Computed values

Q: What does CCSD(T)//ωB97X-D3(BJ) give for gaseous ScCl2(NHtBu) (name: (tert-butylamido)dichloroscandium) (remark: not checked against measurements)?
A: The IP_vert is 9.25 eV, the adiabatic ionisation potential (AIP) for forming the rearranged cation is 8.32 eV, the adiabatic electron affinity is 1.06 eV and the VDE of the anion is 1.26 eV.